Simulation summary

1. antifluorite Rb2Se, -0.75% biaxial strain in the (001) plane: HSE06@PBE calculated smallest valence-to-conduction band gap at the same k-point 2.981 eV